Ni(CH3CH(CH3)NC(CH3)NC(CH3)CH3)(iPr-amd) adsorbed on Al-terminated NiAl(100), iPr-amd: N,N'-diisopropylacetamidinate | rev-vdW-DF2 | nearest surface Al distance from adsorbate Ni 2.41 angstrom | nearest surface Al distance from adsorbate C 2.09 angstrom | nearest surface Al distance from adsorbate N 1.91 angstrom | maximum C-C bond length within the adsorbate 1.53 angstrom | longest C-N bond length in the adsorbate 1.52 angstrom | nickel–carbon bond length in the adsorbate 2.12 angstrom